DFT results

CaMgSi$_2$O$_6$ (amorphous), reaction Ca-O + H2O → Ca-OH + H-O of one molecule with one Ca-O bond, at one 2.24 Å bond picked for a low transition state, with the attacked Ca bonded to 5 O, and the leaving O to 1 Si, 1 Mg and 1 Ca at angles of 99° and 107° to the bond by r2SCAN+rVV10 (remark: a learned potential made the glass; other bonds change too; the attacked bond doesn't fully break) -> change in zero-point energy from the isolated gas molecule and empty glass to the transition state 0.02 eV, ZPVE contribution to the reaction energy ΔE$_r$ (w.r.t. the gas-phase reactant and guest-free glass) 0.11 eV
In$_2$O$_3$ (amorphous), reaction In-O + H2O → In-OH + H-O of one molecule with one In-O bond, at one 2.02 Å bond picked for a low transition state, with the attacked In bonded to 6 O, and the leaving O to 3 In at angles of 98° and 138° to the bond by r2SCAN+rVV10 (remark: a learned potential made the glass; other bonds change too; rough, as the saddle's unstable mode wasn't resolved; the attacked bond doesn't fully break) -> change in zero-point energy from the isolated gas molecule and empty glass to the transition state 0.09 eV